Computed values

1. zinc-blende aluminum antimonide, Be at the Al position (Be(Al)): r2SCAN+rVV10 Q_Bader(Be), q = -1 1.48 e